First-principles data

Ag2GeS3 [Cmc21], (100) slab, t_film = 17.5 Å by LAK -> valence band maximum below the vacuum level 5.83 eV
beta-H2CdO2, isolated sheet, number of layers: 3 by DFT (LDA) -> valence band maximum below the vacuum level 4.27 eV
HfZrO4 [Pc], (010) surface, 15.1 Å film by HSE06@PBE -> valence band maximum below the vacuum level 8.24 eV
SiGe3H, isolated sheet, Br-terminated in place of the outermost H by vdW-DF -> valence band maximum below the vacuum level 5.26 eV
InBP2 [R3m], (11-20) slab, t_film = 3.7 Å by DFT (PBE) -> valence band maximum below the vacuum level 5.36 eV
ScZnAlO4 (scandium zinc aluminum oxide) [R3m], (11-20) slab, t_film = 6.4 Å by DFT (PBE) -> valence band maximum below the vacuum level 5.90 eV
BNbO4 [I41/amd], (110) slab, t_film = 4.4 Å by DFT (PBEsol) -> valence band maximum below the vacuum level 7.72 eV
In2PAs [P3m1], (11-20) surface, 6.3 Å film by DFT (LDA) -> valence band maximum below the vacuum level 5.48 eV
ordered Ge0.25Si0.75 [C2/m], (001) slab, H-terminated 6.7 Å slab by DFT (r2SCAN) -> valence band maximum below the vacuum level 5.34 eV
Ga3In3Sb2As4 [Cm], (010) slab, t_film = 12.8 Å by DFT (LDA) -> valence band maximum below the vacuum level 4.70 eV
SnGeSiN4, thin (100)-oriented layer, film thickness ~14 Å, plane indexed on the ordered lattice, Hf replacing the outermost Sn atoms by DFT (r2SCAN) -> valence band maximum below the vacuum level 4.35 eV
α-AlH3, (11-20) slab, t_film = 4.5 Å by DFT (PBE) -> valence band maximum below the vacuum level 6.41 eV